Calculated properties

Q: What does r²SCAN+rVV10 give for the reaction N-H* + Ni(acac)2 → N-Ni(acac)* + Hacac (first ligand exchange) on β-Si₃N₄(0001) terminated with 6.0 NH₂ and 6.0 NH groups per nm² (1.50 nm² surface cell) (remark: this method missed its lab check on barriers; a spin crossing wasn't calculated)?
A: The activation barrier (from the adsorbed state) is 1.85 eV, the transition-state energy (relative to the separated reactants) is 0.57 eV and the reverse barrier (from the adsorbed products) is 0.42 eV.

Task: estimate the HSE06-D3(BJ)//r²SCAN+rVV10 with a ωB97M-V cluster correction result for the reaction O-Sn(iPr)(NMe2)2* + NH3 → O-Sn(iPr)(NH2)(NMe2)* + HNMe2 (co-reactant's ligand exchange; following O-H* + Sn(iPr)(NMe2)3 → O-Sn(iPr)(NMe2)2* + HNMe2; the grafted Sn is bonded to one O of the surface) on SiO₂(101) (α-cristobalite, 4.9 single silanols/nm²) (1.63 nm² supercell) (remark: r2SCAN+rVV10 missed its lab check on barriers; a higher saddle may lie on the way; a lower path may exist; the saddle covers only part of the step).
Answer: activation barrier (from the adsorbed state) 0.68 eV, transition-state energy (relative to the separated reactants) 0.02 eV, reverse barrier (from the adsorbed products) 0.34 eV and overall barrier (largest rise from any state to a later one, desorption included) 0.85 eV

Q: What does HSE06-D3(BJ)//r²SCAN+rVV10 give for the reaction O-H* + Si2Cl6 → O-Si(SiCl3)Cl2* + HCl (first ligand exchange; SiCl3 = trichlorosilyl) on hydroxylated hexagonal La₂O₃(0001) surface with 10.0 OH/nm² (1.20 nm² surface cell) (remark: r2SCAN+rVV10 missed its lab check on barriers; a higher saddle may lie on the way; a lower path may exist; the products lie above the transition state; the saddle covers only part of the step; the saddle may be that of another motion)?
A: The activation barrier (largest rise from a minimum to a saddle) is 0.08 eV and the transition-state energy (relative to the separated reactants) is -2.97 eV.

Q: What does HSE06-D3(BJ)//r²SCAN+rVV10 give for the etch step (*Si)2(*SiH)Si(NH2) + HF(g) + HF(g) → (*Si)2SiF(NH2) + *SiH2 + HF(g) (HF breaking the Si-Si dimer bond, with a second HF as the proton's relay) on Si(100)-(2×1), with one NH2 and one H on each dimer, and every NH2 on the same side of the row (1.18 nm² cell) (remark: r2SCAN+rVV10 missed its lab check on barriers; a higher saddle may lie on the way; the relay never takes the proton)?
A: The activation barrier (from the adsorbed state) is 2.06 eV, the transition-state energy (relative to the separated reactants) is 0.51 eV and the reverse barrier (from an intermediate) is 2.26 eV.

Q: What does HSE06-D3(BJ)//r²SCAN+rVV10 with a CCSD(T) cluster correction give for the etch step (*Ge)2(*GeF)GeF + H2O(g) → (*Ge)2(*GeF)Ge(OH) + HF(g) (H2O replacing F) on Ge(100)-(2×1), with one F on each dimer atom (1.28 nm² cell) (remark: r2SCAN+rVV10 missed its lab check on barriers)?
A: The activation barrier (from the adsorbed state) is 0.88 eV, the transition-state energy (relative to the separated reactants) is 0.25 eV, the reverse barrier (from the adsorbed products) is 0.64 eV and the overall barrier (largest rise from any state to a later one, desorption included) is 0.88 eV.

Q: What does HSE06-D3(BJ)//r²SCAN+rVV10 give for the reaction Cl* + H* → HCl(g) (recombinative desorption) at two bonded surface atoms (Al-Cl and N-H) on otherwise clean AlN(11-20) (1.07 nm² supercell) (remark: r2SCAN+rVV10 missed its lab check on barriers; a lower path may exist; no saddle was found)?
A: The activation barrier is 2.71 eV.

Task: estimate the HSE06-D3(BJ)//r²SCAN+rVV10 with a ωB97M-V cluster correction result for the reaction O-H* + TiCl4 → O-TiCl3* + HCl (first ligand exchange) on Si0.5Ge0.5(100), with OH on each dimer's Si and H on its Ge, on alternate sides of the row (1.22 nm² cell) (remark: r2SCAN+rVV10 missed its lab check on barriers; one random arrangement of the alloy).
Answer: activation barrier (from the adsorbed state) 0.71 eV, transition-state energy (relative to the separated reactants) -0.31 eV, reverse barrier (from the adsorbed products) 0.58 eV and overall barrier (largest rise from any state to a later one, desorption included) 0.71 eV

Q: What does r²SCAN+rVV10 give for the ligand transfer F* + HBr → Br* + HF, which hands Br to a top Al atom (originally bonded to 4 F and 2 O) on amorphous AlOF model (1.39 nm² surface cell) (remark: this method missed its lab check on barriers; a higher saddle may lie on the way; one site of one small amorphous model; the barrier may be largely the molecule's release from another site; the starting site has a lower form)?
A: The activation barrier (from the adsorbed state) is 0.81 eV, the transition-state energy (relative to the separated reactants) is 0.17 eV, the reverse barrier (from the adsorbed products) is 0.02 eV and the overall barrier (largest rise from any state to a later one, desorption included) is 1.00 eV.

Q: What does rev-vdW-DF2//r²SCAN+rVV10 give for the reaction H2O(g) → OH* + H* (dissociative adsorption; OH goes to the In atom and H to the Sb atom) at two bonded surface atoms (bare In and bare Sb) on bare InSb(110) (1.80 nm² surface cell) (remark: r2SCAN+rVV10 missed its lab check on barriers)?
A: The activation barrier (from the adsorbed state) is 1.52 eV, the transition-state energy (relative to the separated reactants) is 0.90 eV and the reverse barrier is 0.46 eV.

Q: What does RPBE//r²SCAN+rVV10 give for the reaction O-InCl2* + H2O → O-InCl(OH)* + HCl (co-reactant's ligand exchange; following O-H* + InCl3 → O-InCl2* + HCl; the grafted In is bonded to one O and two OH of the surface) on hydroxylated β-Ga2O3(010), with 5.8 terminal OH and 5.8 bridging OH per nm² (1.37 nm² cell) (remark: r2SCAN+rVV10 missed its lab check on barriers; the barrier may be largely the molecule's release from another site)?
A: The activation barrier (from the adsorbed state) is 0.87 eV, the transition-state energy (relative to the separated reactants) is 0.74 eV, the reverse barrier (from the adsorbed products) is 0.25 eV and the overall barrier (largest rise from any state to a later one, desorption included) is 0.87 eV.

Task: estimate the HSE06-D3(BJ)//r²SCAN+rVV10 result for the reaction O-H* + MoCl5 → O-MoCl4* + HCl (first ligand exchange) on hydroxylated monoclinic HfO₂(-111) surface with terminal and bridging OH densities of 2.3 and 2.3 nm⁻², respectively (1.31 nm² surface cell) (remark: r2SCAN+rVV10 missed its lab check on barriers; a higher saddle may lie on the way; a lower path may exist; other bonds change too).
Answer: activation barrier (from the adsorbed state) 1.37 eV

Task: estimate the r²SCAN+rVV10 result for the reaction O-Sn(iPr)(NMe2)2* + H2O → O-Sn(iPr)(NMe2)(OH)* + HNMe2 (co-reactant's ligand exchange; following O-H* + Sn(iPr)(NMe2)3 → O-Sn(iPr)(NMe2)2* + HNMe2; the grafted Sn is bonded to one O and one OH of the surface) on wurtzite-phase ZnO(0001) ALD starting surface with 5.6 bridging hydroxyls (OH) per nm² (1.08 nm² surface cell) (remark: this method missed its lab check on barriers; a higher saddle may lie on the way; a lower path may exist; the barrier may be largely the molecule's release from another site; the polar slab has an unscreened field).
Answer: activation barrier (from the adsorbed state) 1.13 eV, transition-state energy (relative to the separated reactants) -0.06 eV and reverse barrier (from the adsorbed products) 0.98 eV